First-principles data

crystal, method, remark, result
"isolated HF molecule on a perfect, unsupported InSe monolayer", transition-state theory on r²SCAN+rVV10, "not checked against measurements; bonds of the sheet break open; the molecule splits and forms again on the way; rough, by a factor of ten or more; no tunnelling", "decadic logarithm of the sheet penetration rate (s⁻¹ per opening, from free gas at 1 bar, 25 °C) -18.2; common logarithm of the kinetic prefactor in s⁻¹ for transmission through one opening from gas at 1 bar and 25 °C 6.0; decadic logarithm of the sheet penetration rate (s⁻¹ per opening, from free gas at 1 bar, 400 °C) -5.3; common logarithm of the kinetic prefactor in s⁻¹ for transmission through one opening from gas at 1 bar and 400 °C 5.4"
one He atom on free-standing graphene with a divacancy rebuilt as three pentagons and three heptagons, transition-state theory on rev-vdW-DF2 on r²SCAN+rVV10 geometries, "not checked against measurements; rough, by a factor of ten or more; no tunnelling", "decadic logarithm of the sheet penetration rate (s⁻¹ per opening, from free gas at 1 bar, 25 °C) -76.6; decadic logarithm of the sheet penetration rate (s⁻¹ per opening, from free gas at 1 bar, 400 °C) -30.3"
"one F atom on free-standing monolayer 1H-WS2 with two S vacancies, one in each face and as close as they can be", transition-state theory on RPBE-D3(0) on r²SCAN+rVV10 geometries, "not checked against measurements; bonds of the sheet break open; only between two bound sites, not for getting free; rough, by a factor of ten or more; no tunnelling", log₁₀(k/s⁻¹) for through-sheet barrier crossing from the landing site at 25 °C -41.8; log₁₀(k/s⁻¹) for through-sheet barrier crossing from the landing site at 400 °C -11.4
one Cl atom on free-standing graphene with a divacancy whose 4 rim atoms each carry one H, transition-state theory on HSE06-D3(BJ) on r²SCAN+rVV10 geometries, "not checked against measurements; the atom probably desorbs more easily than it passes; rough, by a factor of ten or more; no tunnelling", log₁₀(k/s⁻¹) for through-sheet barrier crossing from the landing site at 25 °C -55.2; log₁₀(k/s⁻¹) for through-sheet barrier crossing from the landing site at 400 °C -17.8